{"formula": "α-NbPt3", "case": "r2SCAN structure, axes a < c < b", "xc": "LAK + Boltzmann transport with a constant mean free path", "remark": "the same calculation in r2SCAN missed its lab check; so anisotropic that a polycrystal's value can lie far from the mean", "ordinary R_H (B ∥ a, B → 0, 295 K) [×10⁻¹⁰ m³/C]": 2.35, "low-field ordinary Hall constant at 295 K for a field applied along the b direction (positive if hole-like) [×10⁻¹⁰ m³/C]": 4.68, "normal Hall coefficient at 295 K in a weak magnetic field parallel to c (negative for n-type conduction) [×10⁻¹⁰ m³/C]": 1.73, "ordinary Hall effect (OHE) coefficient averaged over orientations at 295 K (weak field, negative for electrons) [×10⁻¹⁰ m³/C]": 2.92}
{"formula": "the gas-phase dissociative ionization e⁻ + NbF5(NH3) → NbF4(NH3)⁺ + F + 2 e⁻", "xc": "B2GP-PLYP-D3(BJ)//ωB97X-D3(BJ)", "remark": "not checked against measurements", "reaction threshold energy from thermochemistry at 0 K [eV]": 12.59}
{"formula": "reaction Co(iPr-dad)2(g) + Al(CH3CH(CH2)CH3)3(g) → CoAl(s) + 8 CH3CCH(g) + 4 HCN(g) + 23/2 H2(g)", "case": "iPr-dad: 1,4-diisopropyl-1,4-diazabutadiene", "xc": "ωB97M-V with measured sublimation enthalpies and rev-vdW-DF2's formation energy of the solid", "remark": "this method missed its lab check", "298 K reaction enthalpy [eV]": 23.21}
{"formula": "LiNbO3", "sg": "R3c", "case": "LiNbO3-type structure, in compression along [0001], other stresses relaxed", "xc": "RPBE", "remark": "past the first instability in r2SCAN", "compressive Cauchy stress at a compressive strain of 30% [GPa]": 58.2}
{"formula": "loss of one H atom from adsorbed CHCHCH to the surface, forming CHCHC* and H*, on Si-terminated WSi2(112) in the tetragonal phase", "xc": "harmonic transition-state theory on r²SCAN+rVV10//rev-vdW-DF2", "remark": "the same calculation in rev-vdW-DF2 missed its lab check on barriers", "log10 k_fwd (s⁻¹) at 200 °C": 4.7, "log10 k_fwd (s⁻¹) at 300 °C": 6.2, "log10 k_fwd (s⁻¹) at 400 °C": 7.2, "log10 of the reverse rate constant in s⁻¹ at 300 °C, per site at unit coverages": 0.8}
{"formula": "clean (100)-oriented TiN surface", "case": "pentanenitrile adsorbed, 1.16 nm² cell", "xc": "rev-vdW-DF2//r²SCAN+rVV10", "remark": "not checked against measurements", "ΔE_ads for the molecularly adsorbed state (negative = stable) [eV]": -0.92}
{"formula": "the gas-phase dissociative ionization e⁻ + Mo(dmae) → Mo + dmae⁺ (rearranged) + 2 e⁻", "case": "dmae: 2-dimethylaminoethoxo", "xc": "CCSD(T)//ωB97X-D3(BJ)", "remark": "not checked against measurements", "reaction threshold energy from thermochemistry at 0 K [eV]": 8.20}
{"formula": "amorphous SiO2 bearing 4.1 OH groups per square nanometer", "case": "C atom (in C2H4; bonded to 2 H and C, and to O of the surface) of reacted C2H4 (inserted into a surface Si-O bond), coverage 0.69 per nm²", "xc": "PBEsol ΔSCF on r²SCAN+rVV10 geometries", "remark": "not checked against measurements; one small patch, and a learned potential made the glass; the surface is metastable, as it has a lower form; other products may be lower", "C 1s core-electron binding energy shift (ΔCEBE) relative to C bound to 2 H and C in an isolated C2H4 molecule [eV]": 1.47}